{"compound": "tetragonal CoNiSi4(101) slab", "space_group": "P4/mmm, No. 123", "system": "9.3 Å film", "method": "MACE-MPA-0 (machine-learned potential)", "E_surf [J m⁻²]": 1.33}
{"compound": "orthorhombic CoPtNi(010) slab", "space_group": "Imm2, No. 44", "system": "8.9 Å film", "method": "GGA-PBEsol", "E_surf [J m⁻²]": 2.65}
{"compound": "MnZnS2", "space_group": "P3m1", "system": "(11-20) surface, 3.8 Å film", "method": "GGA-PBEsol", "remark": "not the ground state", "E_surf [J m⁻²]": 0.45}
{"compound": "cubic CsKS(110) slab", "space_group": "F-43m, No. 216", "system": "10.9 Å film", "method": "PBE+D3(BJ)", "remark": "doubtful: it includes the strain energy of another functional's geometry", "E_surf [J m⁻²]": 0.26}
{"compound": "beta-PtAl(110) slab", "system": "19.7 Å film", "method": "MEAM (force field)", "E_surf [J m⁻²]": 1.85}
{"compound": "rhombohedral PdPtTe2(11-20) slab", "space_group": "R3m, No. 160", "system": "6.0 Å film", "method": "LDA", "remark": "doubtful: it includes the strain energy of another functional's geometry", "E_surf [J m⁻²]": 0.85}
{"compound": "orthorhombic ordered FeSe0.5Te0.5(100) slab", "space_group": "Pmmn, No. 59", "system": "5.8 Å film", "method": "vdW-DF-cx", "remark": "doubtful: it includes the strain energy of another functional's geometry", "E_surf [J m⁻²]": 1.09}
{"compound": "Cd5S4Se", "space_group": "R3m", "system": "(11-20) surface, 6.2 Å film", "method": "GGA-PBEsol", "E_surf [J m⁻²]": 0.44}
{"compound": "orthorhombic ordered In0.5Al0.5N(100) slab", "space_group": "Pna21, No. 33", "system": "11.4 Å film", "method": "GGA-PBEsol", "E_surf [J m⁻²]": 1.78}
{"compound": "tetragonal Ru2ZnSi(110) slab", "space_group": "P4/mmm, No. 123", "system": "4.1 Å film", "method": "GGA-PBEsol", "E_surf [J m⁻²]": 2.34}
{"compound": "MnP-type NiSi", "space_group": "Pnma", "system": "(100) surface, 10.2 Å film", "method": "vdW-DF-cx", "remark": "doubtful: it includes the strain energy of another functional's geometry", "E_surf [J m⁻²]": 2.55}
{"compound": "tetragonal NbP(110) slab", "space_group": "I41md, No. 109", "system": "5.9 Å film", "method": "GGA-PBEsol", "E_surf [J m⁻²]": 2.48}
{"compound": "orthorhombic Ca3GaAl2Sb(100) slab", "space_group": "Imm2, No. 44", "system": "6.5 Å film", "method": "LDA", "remark": "doubtful: it includes the strain energy of another functional's geometry", "E_surf [J m⁻²]": 0.86}
{"compound": "monoclinic MgLa6In(010) slab", "space_group": "Cm, No. 8", "system": "7.5 Å film", "method": "PET-OMAD-S (machine-learned potential)", "E_surf [J m⁻²]": 0.71}
{"compound": "rhombohedral Sn4PbS3Te2(11-20) slab", "space_group": "R3m, No. 160", "system": "8.6 Å film", "method": "PW91", "remark": "doubtful: it includes the strain energy of another functional's geometry", "E_surf [J m⁻²]": 0.25}
{"compound": "hexagonal KSnAs(10-10) slab", "space_group": "P63mc, No. 186", "system": "10.7 Å film", "method": "GGA-PBEsol", "E_surf [J m⁻²]": 0.60}
{"compound": "karrooite (MgTi2O5)", "space_group": "Cmcm, No. 63", "system": "(001) surface plane, 5.0 Å film", "method": "GGA-PBE", "remark": "doubtful: it includes the strain energy of another functional's geometry", "E_surf [J m⁻²]": 1.13}
{"compound": "GaAs(110) slab", "system": "22.4 Å film", "method": "MS2", "remark": "doubtful: it includes the strain energy of another functional's geometry", "E_surf [J m⁻²]": 0.71, "measured": "surface energy 0.73 J/m² (single crystal, (110) face, indentation bend fracture)"}
{"compound": "beta-Si3N4(0001) slab", "system": "7.3 Å film", "method": "non-SCC DFTB (tight binding)", "E_surf [J m⁻²]": 1.63, "measured": "Si3N4 (phase not stated): mean surface energy 1.8 J/m² (clean powder surface)"}
{"compound": "GaAlSb2", "space_group": "R3m", "system": "(11-20) surface, 11.0 Å film", "method": "PBEsol+D3", "remark": "doubtful: it includes the strain energy of another functional's geometry", "E_surf [J m⁻²]": 0.76}
{"compound": "LiMoC2", "space_group": "R-3m", "system": "(11-20) surface, 4.6 Å film", "method": "LDA", "remark": "doubtful: it includes the strain energy of another functional's geometry", "E_surf [J m⁻²]": 1.93}
{"compound": "AuCu3-type YSn3", "space_group": "Pm-3m", "system": "(111) surface, 8.0 Å film", "method": "WC", "remark": "doubtful: it includes the strain energy of another functional's geometry", "E_surf [J m⁻²]": 0.57}
{"compound": "orthorhombic NiGe", "space_group": "Pnma", "system": "(010) surface, 6.9 Å film", "method": "GGA-PBEsol", "E_surf [J m⁻²]": 1.72}
{"compound": "PbSnSSe", "space_group": "R3m", "system": "(11-20) surface, 8.5 Å film", "method": "GGA-PBEsol", "E_surf [J m⁻²]": 0.34}